DFT results

Compound	Symmetry	Case	Method	Remark	Result
PbBiO2F	P2_1/m, no. 11	-	r2SCAN	-	mean atomic volume 18 Å³/atom
Hf2MoN3	Immm	-	PBEsol+DMFT	-	largest long-lived d-shell local moment in the paramagnetic state 0.223 Bohr magnetons; largest unscreened (instantaneous) d-shell local moment 1.619 Bohr magnetons; ratio of the quasiparticle effective mass to the band mass 1.173
ScAlO2Cl2	Pmm2, no. 25	-	DD-RSH-CAM	-	calculated band-gap energy 7.4 eV
FrAgCu2Se2	C2/m, no. 12	-	DD-PBE0	-	calculated lowest direct band-gap energy E_dir 3.134 eV
K2SrTa2O7	I4/mmm, no. 139	at p = 9 GPa	r2SCAN+SOC	-	calculated lowest direct band-gap energy E_dir 2.940 eV
Hf4ZrCu	P4/mmm, no. 123	-	PBEsol	-	ρ(300 K) 57 μΩ·cm
Ru3RhSn8	P422, no. 89	ε_biax = +2% in the (100) plane	r2SCAN	without LO-TO splitting	ω_max(Γ) 216 cm^-1
VWTaO6	P42nm	-	PET-OMat-S (machine-learned potential)	not the ground state	bulk modulus K 174 GPa